Calculated properties

Calculations on pseudomorphic V on fcc Co(100) with r²SCAN+rVV10 (remark: this method missed its lab check on wetting) yield a film growth energy per atom for monolayer 3, referenced to the relaxed bulk metal of 0.13 eV. Calculations on pseudomorphic tantalum on the bare (100) face of cubic-phase TaN with r²SCAN+rVV10 (remark: this method missed its lab check on wetting; includes a change of the substrate itself; a soft, vacancy-free slab, unlike the real crystal; the slab's layers can slide, which moves energies by 0.2 eV) yield a film growth energy per atom for monolayer 3, referenced to the relaxed bulk metal of -0.13 eV. Calculations on pseudomorphic osmium on silver (110) with rev-vdW-DF2 (remark: the same calculation in r2SCAN+rVV10 missed its lab check on wetting; two layers have merged into one denser, buckled layer) yield a film growth energy per atom for monolayer 3, referenced to the relaxed bulk metal of 0.73 eV. With r²SCAN+rVV10, we obtain for pseudomorphic Co on Pt(110) (remark: this method missed its lab check on wetting; the slab's magnetism may be an artefact; two layers have merged into one denser, buckled layer; the reference is hcp Co, though this method puts fcc lower) a film growth energy per atom for monolayer 3, referenced to the relaxed bulk metal of -0.41 eV. Calculations on pseudomorphic copper on palladium (110) with rev-vdW-DF2 (remark: the same calculation in r2SCAN+rVV10 missed its lab check on wetting; two layers have merged into one denser, buckled layer) yield a film growth energy per atom for monolayer 3, referenced to the relaxed bulk metal of -0.08 eV. With DFT (PBEsol), we obtain for pseudomorphic Ni on Pt(110) (remark: the same calculation in r2SCAN+rVV10 missed its lab check on wetting; two layers have merged into one denser, buckled layer) a film growth energy per atom for monolayer 3, referenced to the relaxed bulk metal of -0.16 eV. With RPBE, we obtain for pseudomorphic gold on rhodium (111) (remark: the same calculation in r2SCAN+rVV10 missed its lab check on wetting; a layer relaxed to another structure in this method) a film growth energy per atom for monolayer 3, referenced to the relaxed bulk metal of 0.13 eV. With RPBE, we obtain for pseudomorphic copper on gold (110) (remark: the same calculation in r2SCAN+rVV10 missed its lab check on wetting; two layers have merged into one denser, buckled layer) a film growth energy per atom for monolayer 3, referenced to the relaxed bulk metal of -0.06 eV. With RPBE, we obtain for pseudomorphic nickel on iridium (110) (remark: the same calculation in r2SCAN+rVV10 missed its lab check on wetting; two layers have merged into one denser, buckled layer) a film growth energy per atom for monolayer 3, referenced to the relaxed bulk metal of 0.13 eV. With RPBE, we obtain for pseudomorphic tungsten on zinc (0001) (remark: the same calculation in r2SCAN+rVV10 missed its lab check on wetting; a layer relaxed to another structure in this method) a film growth energy per atom for monolayer 3, referenced to the relaxed bulk metal of 0.62 eV. With rev-vdW-DF2, we obtain for pseudomorphic rhodium on nickel (111) (remark: the same calculation in r2SCAN+rVV10 missed its lab check on wetting) a film growth energy per atom for monolayer 3, referenced to the relaxed bulk metal of 0.52 eV. With rev-vdW-DF2, we obtain for pseudomorphic iridium on aluminum (110) (remark: the same calculation in r2SCAN+rVV10 missed its lab check on wetting; the first layer mixes with or tears the substrate; a form with a torn or sheared substrate is lower) a film growth energy per atom for monolayer 3, referenced to the relaxed bulk metal of -0.21 eV and an energy to add 2 monolayers together from the unstrained bulk metal, per cell with one atom in each of 0.41 eV. Calculations on pseudomorphic platinum on the bare (100) face of cubic-phase TaN with rev-vdW-DF2 (remark: the same calculation in r2SCAN+rVV10 missed its lab check on wetting; includes a change of the substrate itself; a soft, vacancy-free slab, unlike the real crystal; the slab's layers can slide, which moves energies by 0.2 eV) yield a film growth energy per atom for monolayer 3, referenced to the relaxed bulk metal of -0.03 eV. With RPBE, we obtain for a pseudomorphically strained Au thin film on an adsorbate-free TiN(100) substrate (remark: the same calculation in r2SCAN+rVV10 missed its lab check on wetting; a layer relaxed to another structure in this method) a film growth energy per atom for monolayer 3, referenced to the relaxed bulk metal of 0.03 eV. Calculations on pseudomorphic nickel on palladium (110) with DFT (PBEsol) (remark: the same calculation in r2SCAN+rVV10 missed its lab check on wetting; two layers have merged into one denser, buckled layer) yield a film growth energy per atom for monolayer 3, referenced to the relaxed bulk metal of -0.18 eV. Calculations on pseudomorphic platinum on gold (110) with RPBE (remark: the same calculation in r2SCAN+rVV10 missed its lab check on wetting; two layers have merged into one denser, buckled layer) yield a film growth energy per atom for monolayer 3, referenced to the relaxed bulk metal of 0.17 eV.